Calculated properties

At the r2SCAN level, Ir3Pt3GeSi2 in P-62m shows a D_calc of 16.35 g/cm^3, a mean nearest-neighbour distance of 2.402 Å, a lattice parameter a of 6.303 Å, a unit-cell edge length c of 3.810 Å and an average distance from the Ir site to its 11 nearest neighbors of 2.790 Å.
At the HSE06 level, CdNbNi2 in P4/mmm shows a lowest q = 0 optical phonon frequency ν_opt (minus sign if imaginary) of 108.1 cm-1.
According to r2SCAN, AlNaRbCsH6 in F-43m (+1% biaxial strain in the (001) plane, other dimensions held) has a static k value of 9.
According to r2SCAN, Y3LaO4F4 in I4mm (remark: doubtful: the cell and its end members may not have kept one structure) has an E_mix (ref. YOF and LaOF, both P4/nmm) of 19.33 meV atom⁻¹.
At the rev-vdW-DF2 level, NbBSe in R-3m (+1.5% uniaxial strain along [1-100], other dimensions held) shows a DOS within ~0.2 eV of E_F of 0.232 states/eV per atom.
According to r2SCAN, Zn2Cd2SeS3 in C2 has a volume of 23 Å3/atom.
According to LDA, NiTa3 in Pm-3n has a volume of 16 Å3/atom.
According to Stillinger-Weber (force field), Zn5Se3STe in Cm has a v_t (polycrystal) of 2.502 km/s and a Debye characteristic temperature from elastic data of 291.4 K.
At the PBEsol level, HfO2 in Pca21 (-4.5% uniaxial strain along [001]) shows an E(ε) − E(0) of 23.13 meV atom⁻¹ and a uniaxial stress (tension positive) of -14.04 GPa.
According to PBEsol, ordered Cs0.4Li0.6At in C2/m (+3.6% biaxial strain in the (100) plane) has a lowest q = 0 optical phonon frequency ν_opt (minus sign if imaginary) of 20.52 cm-1.
According to WC, FeMoV2 in Fm-3m (remark: doubtful) has a mean magnitude of the group velocity on the Fermi surface of 2.291 10⁵ m/s.
At the HSE06 level, Ba4SbTe2Br in I4/mmm shows a lattice parameter a of 6.989 Å, a unit-cell edge length c of 14.13 Å, a D_calc of 4.840 g/cm^3 and a mean nearest-neighbour distance of 3.453 Å.
At the PET-OMat-S+D3(BJ) (machine-learned potential) level, ordered GaTe0.5S0.5 in P63mc (at 2 GPa) (remark: without LO-TO splitting) shows a highest Γ-point phonon frequency of 313 cm-1.
According to PBE0, SnPbNa2Cl6 in R3 (-3% uniaxial strain along [0001], other dimensions held) has a calculated smallest direct gap of 5.131 eV.
At the r2SCAN level, HP-Bi2O3 (+0.8% biaxial strain in the (0001) plane) shows a one-third of the trace of the high-frequency dielectric tensor of 6.271, a directionally averaged long-wavelength refractive index of 2.504 and a linear birefringence (e-ray index minus o-ray index) of 0.046. In experiments on unstrained Bi2O3 (monoclinic, P21/c), the refractive index is 2.45 (at 589 nm, only one index listed).
According to PET-OMat-S (machine-learned potential), SnGe2N4 in Imma has a heat of formation of 0.1 eV/atom.
According to LDA, KScCdF6 in P312 (remark: doubtful) has a hole effective mass m_h* harmonically averaged over directions of 6.156 m_0.
At the r2SCAN level, AlInMgTe4 in I-4 (+1% uniaxial strain along [100]) shows a calculated band gap E_g of 1.8 eV.
At the LDA level, Na2SnCl5F in Cm (remark: doubtful: it includes the strain energy of another functional's geometry) shows a heat of formation of -1.7 eV/atom.
According to r2SCAN+rVV10, TiZrHfTe6 in P3m1 has a lowest q = 0 optical phonon frequency ν_opt (minus sign if imaginary) of 20.00 cm-1.
At the mBJ level, IrAuS2 in R-3m shows an electron effective mass of 0.43 m_0.
According to LAK, OsBeGe in I4mm has a heat of formation of -0.2 eV/atom.
At the SevenNet-0 (machine-learned potential) level, Mg2CdHgSe4 in I-4 shows a heat of formation of -0.8 eV/atom.
According to PET-MAD-S 1.6 (machine-learned potential), Sr2Cu2HfSe5 in C2/m has a volume of 23 Å3/atom.